Calculated properties

* SiH4 adsorbed on Si-terminated tetragonal MoSi2(112): rev-vdW-DF2 (remark: this method missed its lab check on binding energies) adsorption Gibbs free energy ΔG_ads(T, p) at T = 200 °C and p = 10 Pa, harmonic approximation 0.69 eV, adsorption Gibbs free energy ΔG_ads(T, p) at T = 300 °C and p = 10 Pa, harmonic approximation 0.86 eV, adsorption Gibbs free energy ΔG_ads(T, p) at T = 400 °C and p = 10 Pa, harmonic approximation 1.04 eV
* single adsorbed F atom on Si-terminated IrSi(011), cell axes ordered b < a < c: RPBE//rev-vdW-DF2 (remark: the same calculation in rev-vdW-DF2 missed its lab check on binding energies) adsorption Gibbs free energy ΔG_ads(T, p) at T = 200 °C and p = 10 Pa, harmonic approximation -4.07 eV, adsorption Gibbs free energy ΔG_ads(T, p) at T = 300 °C and p = 10 Pa, harmonic approximation -3.86 eV, adsorption Gibbs free energy ΔG_ads(T, p) at T = 400 °C and p = 10 Pa, harmonic approximation -3.65 eV
* RhF₄ adsorbate on Rh(111): r²SCAN+rVV10//rev-vdW-DF2 (remark: the same calculation in rev-vdW-DF2 missed its lab check on binding energies; the slab's lower magnetic state isn't used) adsorption Gibbs free energy ΔG_ads(T, p) at T = 200 °C and p = 10 Pa, harmonic approximation -3.21 eV, adsorption Gibbs free energy ΔG_ads(T, p) at T = 300 °C and p = 10 Pa, harmonic approximation -2.94 eV, adsorption Gibbs free energy ΔG_ads(T, p) at T = 400 °C and p = 10 Pa, harmonic approximation -2.67 eV
* CHCCCH adsorbed on Mo(321): RPBE//rev-vdW-DF2 (remark: the same calculation in rev-vdW-DF2 missed its lab check on binding energies) adsorption Gibbs free energy ΔG_ads(T, p) at T = 200 °C and p = 10 Pa, harmonic approximation -3.16 eV, adsorption Gibbs free energy ΔG_ads(T, p) at T = 300 °C and p = 10 Pa, harmonic approximation -2.87 eV, adsorption Gibbs free energy ΔG_ads(T, p) at T = 400 °C and p = 10 Pa, harmonic approximation -2.59 eV